crystal & symmetry & functional & result \\
\hline
V$_{5}$RhPt$_{4}$ & P4/mmm & r2SCAN & density of states within about 0.2 eV of the Fermi energy 0.721 states/eV per atom \\
CuInSnTe$_{4}$ & I$\bar{4}$ & r2SCAN & calculated band gap 0.59 eV \\
In$_{2}$BiTe & R$\bar{3}$m & r2SCAN & density of states within about 0.4 eV of the Fermi energy 0.393 states/eV per atom \\
Li2MnSiO4 & Pmn21 & vdW-DF-cx & max. atomic spin moment m$_{s}$ 4.441 Bohr magnetons \\